crystal & space group & case & functional & remark & result \\
\hline
Li$_2$Au$_5$ & C2/m, No. 12 & - & PBE+rVV10L & doubtful: it includes the strain energy of another functional's geometry & E$_{form}$ -0.27 eV/atom \\
CeCo2Si2 & I4/mmm & (100) surface, 7.8 Å film & DFT (r2SCAN) & - & specific surface energy 1.92 J m-2 \\